According to PET-OMat-S+D3(BJ) (machine-learned potential), AsP3Se6 in Cm, #8 (remark: doubtful: the cell and its end members may not have kept one structure) has a mixing enthalpy with respect to C2/m P2Se3 and C2/m As2Se3 of 5.412 meV atom⁻¹.